DFT results

r²SCAN run on tetragonal Ti-Rh compound TiRh4 (space group I4/mmm), at the lattice parameters of CrRh4 finished: average DOS within approximately ±0.2 eV of the Fermi level = 1.109 states/eV per atom
MACE-MPA-0+D3(BJ) (machine-learned potential) run on orthorhombic OsK2O2BrCl3 (space group Fmm2) finished: ω_max(Γ) of the simulation cell = 901.6 1/cm
PET-OMat-S (machine-learned potential) run on orthorhombic Hf2P2TeSe (space group Imm2) (remark: without LO-TO splitting) finished: ω_max(Γ) = 303 1/cm
mBEEF run on hexagonal chromium indium boride Cr2InB (space group P6_3/mmc) finished: volume per atom = 13.2 A^3/atom
PET-MAD-S 1.6 (machine-learned potential) run on cubic Ru-Pt compound RuPt (space group Pm-3m), at the lattice parameters of RuAl (remark: without LO-TO splitting) finished: ω_max(Γ) = 216 1/cm
PET-MAD-S 1.6 (machine-learned potential) run on InGa5P3As3 (space group P3m1) finished: volume per atom = 22.4 A^3/atom
GGA-PBEsol run on trigonal scandium indium aluminum nitride ScInAlN3 (space group P3m1), +2% (0001) biaxial strain, out-of-plane dimension fixed finished: E_strain = 13.55 meV per atom, ⟨σ∥⟩ (tension positive) = 9.831 GPa
HSE06 run on ScLa (space group P4/nmm) (remark: doubtful) finished: ⟨vF⟩ = 2.425 10⁵ m/s
PBEsol+D3(BJ) run on orthorhombic AlGaB2P4 (space group Amm2) finished: volume per atom = 15.4 A^3/atom
TASK run on orthorhombic indium aluminum telluride InAlTe2 (space group Pnma) finished: calculated Eg^dir = 0.586 eV
GGA-PBEsol run on AlTaPt2 (space group Pmm2) finished: ΔHf = -0.74 eV atom⁻¹
GGA-PBEsol run on tetragonal Sr-Ga compound Sr5Ga (space group P4/mmm) finished: lowest optical phonon frequency at Γ (imaginary shown as negative) = 35.49 1/cm